| Formula | System | Method | Au–O interatomic distance [angstrom] |
|---|---|---|---|
| gaseous Au(OH)⁺ | doublet, cation of: hydroxogold | ωB97X-D3(BJ) | 2.026 |